At the r2SCAN meta-GGA level, Sc2Rh5Si (space group Pbam) shows a γ (most stable face and termination) of 1.99 J/m2.
According to r2SCAN meta-GGA, the (11-1) surface of CuHg2InSe4 (space group Cm) has an E_surf of 0.24 J/m2.